DFT results

crystal; symmetry; system; method; remark; result
MoVS2Se2; P-6m2; -; rev-vdW-DF2; -; "N(E) within ~0.4 eV of EF 0.447 states/eV per atom; spin polarisation in the vicinity of the Fermi level -17.30 %; highest spin magnetic moment among all atomic sites 0.636 Bohr magnetons"
MnFe₂Pt₂Ni₅; C2/m; neutral vacant Pt site, 30-atom cell, μi = μi(pure element); WC; doubtful: it includes the strain energy of another functional's geometry; defect formation energy 2.6 eV
SrAu2In; P63/mmc; (10-10) surface, 4.1 Å film; DFT-r2SCAN; -; electron work function 3.3 eV
Ti₂NbPd; P4/mmm; (110) face, slab thickness = 11.2 Å; DFT-r2SCAN; -; "average nearest-neighbor distance 2.703 Å; slab thickness d between the centres of the outermost atoms 8.950 Å; smallest interatomic separation 2.640 Å"
Mg₂CdZn₃O₆; Pm; -; DFT-r2SCAN; -; "calculated largest eigenvalue gap in the neighborhood of the Fermi level 1.473 eV; calculated HOMO-LUMO gap 1.473 eV"
MgPd₂As; Cmcm; (001) face, slab thickness = 7.2 Å; DFT-r2SCAN; -; electron work function 4.2 eV
Mn2Fe9Co5; P4/mmm; neutral Mn vacancy (site 2 of 2), 32-atom cell, from the pure elements; MACE-MPA-0 (machine-learned potential); -; defect formation energy 1.5 eV
cubic sodium tetraselenophosphate; I4̄3m; S substitutional on Se, 1/16 substitution; SevenNet-l3i5 (machine-learned potential); -; substitution energy -0.3 eV